We ran r²SCAN on the (10$\bar{1}$1) facet of Mg$_{15}$Si (space group P$\bar{6}$m2) (outermost layer 4 Mg, subsurface 4 Mg and 4 Mg) and found that its electron work function is 3.79 eV.
We ran r²SCAN on the (10-11) surface of Sc3Rh4Cu (space group R-3m) (ending in Cu over Rh) and found that its electron work function is 4.24 eV.
We ran r²SCAN on the (100) facet of Ni$_5$Pt$_2$ (space group C2/m) (outermost layer Ni, subsurface Ni and Pt) and found that its electron work function is 4.62 eV.
We ran r²SCAN on the (100) surface of Sr8Fe3N8 (space group C2/m) (ending in half a plane of Sr over N and Sr) and found that its electron work function is 2.39 eV.
We ran r²SCAN on the (100) facet of ZrTi$_2$N$_4$ (space group Cmcm) (outermost layer ZrTi$_2$N$_4$, subsurface ZrTi$_2$N$_4$) and found that its electron work function is 5.09 eV.
We ran r²SCAN on the (001) facet of DyCoC (space group P4$_2$/mmc) (outermost layer CoC, subsurface Dy) and found that its electron work function is 5.25 eV.
We ran r²SCAN on the (100) facet of cubic Laves phase LaAl$_2$ (outermost layer La, subsurface 2 Al) and found that its electron work function is 2.63 eV.
When the (111) surface of Th3Tl5 (space group Cmcm) (ending in Tl over Tl and Th) is calculated with r²SCAN, the electron work function is 3.87 eV.